DFT results

Within r2SCAN-D4/SMD//B3LYP-D4 with no outer waters, the aqueous equilibrium [Ni(C2H3O2)2(H2O)3] + C2H3O2⁻ ⇌ [Ni(C2H3O2)3(H2O)3]⁻ (ligand, in any protonation state: acetate) (remark: the same calculation in ωB97M-V/SMD missed its lab check; the method's mean absolute error on like measurements is 10.1 log units) is found to have a base-10 logarithm of the binding constant K at 25 °C of 5.1.

The hydrogen-aluminum pair (Hᵢ–Al_Ti) in anatase titanium dioxide (charge +1, spin 1/2, about Cs symmetry, nucleus: O with 1 Al at 1.92 Å and 2 Ti at 1.92 to 1.97 Å, 2.63 Å from the atom with the most spin, mean of 2 alike) was studied in DFT-HSE06 (remark: a lower, rearranged state exists), where its smallest-magnitude principal value of the ¹⁷O hyperfine tensor equals -3.82 MHz, its oxygen-17 hyperfine interaction tensor eigenvalue with the middle absolute value equals -3.96 MHz, its largest-magnitude principal value of the ¹⁷O hyperfine tensor equals -23.0 MHz and its core-polarisation term of the isotropic ¹⁷O HFCC equals 5.18 MHz.

wurtzite AlN with Ca on 16.7% of the cation sites and Hf on 16.7% of the cation sites ((0001) film at -3% biaxial strain, one quasi-random Al32Ca8Hf8N48 cell, uniform polarization reversal through the layered hexagonal structure) was studied in DFT-r2SCAN (remark: not checked against measurements), where its total energy change on polarization reversal with the dopant configuration frozen equals -13.9 meV per formula unit and its Psp (half the switching charge along c) equals 128.9 μC cm⁻².

Within r2SCAN ΔSCF, O on N's site next to Si on B's site in BN (space group F-43m) (charge 0, atom: O with 2 B at 1.44 Å and 1 Si at 1.68 Å, part of the defect) (remark: such values missed their lab check) is found to have an O 1s XPS chemical shift vs. O on the N site (q = +1) of -2.27 eV, an O 1s initial-state CLS vs. O_N (q = +1) of -2.87 eV and a final-state relaxation contribution to the O 1s BE shift (reference: O on the N sublattice at charge +1) of 0.60 eV.

Within DFT-HSE06, V_Si near the SiO₂/4H-SiC(11̄00) interface (2.8 Å into the 4H-SiC from interface 1, at a site bonded to 4 C) (remark: one site in one model; this method missed its lab check) is found to have a Fermi level above the 4H-SiC VBM at which charge states -1 and -2 have equal formation energy of 2.28 eV, an energy of the 4H-SiC CBM above the -1/-2 transition level of 0.86 eV, a defect level (-1/-2) above EV of a-SiO₂ of 4.43 eV, a conduction band minimum of amorphous SiO₂ minus the (-1/-2) charge transition level of 3.04 eV, a Fermi level above the 4H-SiC VBM at which charge states -2 and -3 have equal formation energy of 2.89 eV and an energy of the 4H-SiC CBM above the -2/-3 transition level of 0.24 eV.

a Pca2_1 Hf₀.₅Zr₀.₅O₂ (011) slab in vacuum (8 cation layers) (polar axis c, Hf and Zr in alternate planes, with 1 × (O replaced by NH) on each face per 37 Å² cell) was studied in r2SCAN on r2SCAN+rVV10 geometries (remark: not checked against measurements; includes the effect of the field from its faces' net charge; the bare film is only metastable; it may have no barrier to the lower form; only metastable), where its ΔE per O → NH substitution vs. the bare slab (NH₃ in, H₂O out, negative if favorable) equals 1.118 eV.

Diffusion of the Al_Zn-Vac_Zn complex in zinc blende ZnS (path: the lowest for long-range travel, charge -1) was studied in DFT-PBEsol (remark: not checked against measurements), where its barrier height for migration equals 1.32 eV, its migration volume (positive if pressure raises the barrier) equals -3.7 Å^3, its lowest slope of migration energy vs. tensile biaxial strain in the (001) plane among hop orientations equals -23 meV/%, its rate of change of the diffusion barrier with equibiaxial tensile strain in the (001) plane, highest value over orientations equals 89 meV/%, its minimum strain derivative of the migration barrier over orientations, uniaxial stress along [110] (tensile strain positive) equals -12 meV/% and its maximum strain derivative of the migration barrier over orientations, uniaxial stress along [110] (tensile strain positive) equals 56 meV/%.

SiH₄* + I* → SiH₃* + HI* on Si-terminated TaSi₂(101̄2) with an I precoverage of 6.5 per nm² (1.53 nm² cell) was studied in harmonic transition-state theory on optB88-vdW//rev-vdW-DF2 (remark: the same calculation in rev-vdW-DF2 missed its lab check on clean surfaces' barriers; the surface itself rearranges; an adsorbed state may be short-lived; the layer rearranges into a higher form than its reference, and a lower one may exist; the barrier may be far too high, as the path may not begin at the reactant's lowest pose; the search may have missed a lower arrangement of the layer), where its log10(k_rev/s⁻¹) at 300 °C, per site at unit coverages equals 5.6.

Indium diffusing by the vacancy mechanism in trigonal W₂C (ditungsten carbide) (space group P3̄1m) (on W's site, paired with a vacancy of W) was studied in PBEsol on r2SCAN geometries (remark: not checked against measurements; the host rearranges differently round the pair and the lone vacancy), where its binding energy of the solute–vacancy pair (positive values mean binding) equals 0.86 eV.

Within RPBE, W diffusion along the Σ9 (221)[1-10] symmetric tilt grain boundary in fcc Ir (remark: the same calculation in r2SCAN missed its lab check) is found to have a relative energy of substitutional W, referenced to the most stable W state there of 0.00 eV, a ΔE(W_Ir–V_Ir) vs. the lowest-energy W configuration there of 1.20 eV and an interstitial or interstitialcy W defect energy, with the most stable W state there as zero of 2.63 eV.

Within RPBE on rescaled r2SCAN geometries (VASP), Si solute atom at an Au lattice site, coherent TB on (111), in cubic Au (gold) (space group Fm3̄m) (remark: not checked against measurements) is found to have an E_seg at the site nearest the fault plane, negative for binding of -0.017 eV.

heavily doped GaSb (F-43m) with 3.12% substitution of Ga by Ge ([Ge] = 5.5×10²⁰ cm⁻³) (periodic array of neutral dopants, at the undoped r2SCAN+rVV10 lattice, no spin-orbit coupling) was studied in TASK on r2SCAN geometries (remark: not checked against measurements), where its computed band gap Eg of the undoped host equals 0.891 eV.

The lithium-iron pair (LiGa–FeGa) in hexagonal gallium nitride (charge 0, spin 5/2, about C1 symmetry, nucleus: N with 3 Ga at 1.94 to 1.96 Å and 1 Li at 2.30 Å, 3.84 Å from the atom with the most spin) was studied in DD-PBE0 on HSE06 geometries (remark: the ground state is unsure; may be spin-contaminated), where its a_iso(¹⁴N) equals 4.81 MHz, its dipolar hyperfine coupling T of ¹⁴N (A∥ = A_iso + 2T) equals 6.94 MHz, its quadrupolar coupling constant CQ for nitrogen-14 equals 4.11 MHz and its N↑ − N↓ in the atom's Voronoi cell equals 0.742 electrons.

An O atom (bonded to 1 In and 3 Zn; to 1 In and 4 Zn without the defect; 3.96 Å from the defect) at an O vacancy (charge +2; the missing O was bonded to 1 Ga and 3 Zn; nearest metals Zn at 2.2 Å, Ga at 2.2 Å, Zn at 2.2 Å, Zn at 2.6 Å and Ga at 3.2 Å) in a-In–Ga–Zn–O with cation ratio In:Ga:Zn = 2:1:3 was studied in DFT-r2SCAN (remark: such values missed their lab check; a learned potential made the glass; includes a lasting rearrangement of the glass), where its oxygen-17 quadrupolar coupling C_Q equals 1.96 MHz and its quadrupolar asymmetry parameter ηQ equals 0.15.

the reaction CH3CH(CH3)O* → CH3C(CH3)O* + H* on Si/Ti-terminated C54-TiSi2(131) (axes a < b < c) was studied in r2SCAN+rVV10//rev-vdW-DF2 (remark: the same calculation in rev-vdW-DF2 missed its lab check), where its forward barrier Ea,fwd, referenced to the adsorbed reactant equals 1.12 eV.

Within PBEsol ΔSCF on r2SCAN+rVV10 geometries, a Cl atom (in CH3AlCl; bonded to Al, and to Hf of the surface; accepting an H bond from O) of the adsorbed product of the step O-H* + AlMe2Cl → O-AlMeCl* + CH4 on (001)-oriented monoclinic HfO₂ after surface hydroxylation (7.6 × 10¹⁴ OH/cm² in bridging sites) (coverage 0.95 per nm²) (remark: not checked against measurements; the product may have lower forms) is found to have a Cl 2p3/2 BE shift from gas-phase Al(CH3)2Cl Cl bonded to Al of -1.71 eV.

the aqueous equilibrium [Pd(C3H3O4)(H2O)3]⁺ ⇌ [Pd(C3H2O4)(H2O)2] + H2O + H⁺ (ligand, in any protonation state: malonate) was studied in LC-ωPBE-D3(BJ)/SMD//B3LYP-D4 with no outer waters and a literature proton hydration energy (remark: the same calculation in ωB97M-V/SMD missed its lab check; the method's mean absolute error on like measurements is 4.1 log units), where its pK_a at 25 °C equals -2.8.

Within PBE0-D3(BJ)/SMD//B3LYP-D4, NH₃-mediated Si–Ge bond hydrolysis in SiH₃–GeH₃ (SiGe cluster model) in water (3 further explicit waters, etchant at 1 mol/L, an alternative to the lowest path found, associative path) (remark: this method missed its lab check; ωB97M-V's barriers for Ge and SiGe are far above those from measured etch rates) is found to have a Δ‡G at 25 °C (greatest increase from the reactants or any preceding local minimum) of 73.6 kJ/mol.

Within ωB97X-D3(BJ), the Ir(CH₃O)₂F₄ + CH₃OH → Ir(CH₃O)₃F₃ + HF TS (protolysis, gas phase) (quartet path) is found to have a d(Ir–F) of the breaking bond of 2.80 Å, a bond order (Mayer) of the Ir–F bond undergoing cleavage of 0.15, a d(H–O) of the breaking bond of 1.75 Å, a bond order (Mayer) of the H–O bond undergoing cleavage of 0.04, an Ir···O separation in the nascent bond of 2.83 Å and a Mayer bond order of the forming Ir-O bond of 0.09.

the gas-phase ligand-exchange reaction AlH₂F + SiH₄ → AlH₃ + SiH₃F was studied in r2SCAN-D4//ωB97X-D3(BJ) (remark: not checked against measurements; the saddle lies below the separated products), where its activation enthalpy at 298 K relative to the separated reactants on the singlet surface equals 42.0 kJ/mol.

the exit-channel complex of the protolysis Hf(CH₃O)₄(g) + HI(g) → Hf(CH₃O)₃I(g) + CH₃OH(g) (singlet) was studied in ωB97X-D3(BJ), where its S − S(separated reactants) at 298 K and 1 bar equals -140.9 J/(mol K) and its sum of Hirshfeld atomic charges Σq over the fragment from reactant 1 equals 0.09 e.

Within PBE0-D3(BJ)//ωB97X-D3(BJ), the reaction of RuF₅ with HCOOH to form Ru(HCOO)F₄ and HF in the gas phase (remark: the same calculation in ωB97M-V missed its lab check on activation energies) is found to have an enthalpy of activation at 298 K relative to the separated reactants on the quartet path of -51.2 kJ/mol.

Within RPBE//rev-vdW-DF2, Hf–CH₃O bond cleavage in adsorbed Hf(CH₃O), giving Hf* + CH₃O*, on Hf/N-terminated HfN(100) (remark: this method puts whole depositions too far uphill) is found to have a surface reaction energy ΔE, each adsorbate in its own cell of 0.60 eV.

Within PBEsol on HSE06 geometries, the nitrogen-carbon pair (NGe–CGe) in diamond-cubic germanium (at the measured lattice, charge 0, spin 1/2, about C3v symmetry, nucleus: Ge with 4 Ge at 2.45 Å, 5.78 Å from the atom with the most spin, mean of 3 alike) is found to have a N↑ − N↓ in the atom's Voronoi cell of 0.012 electrons.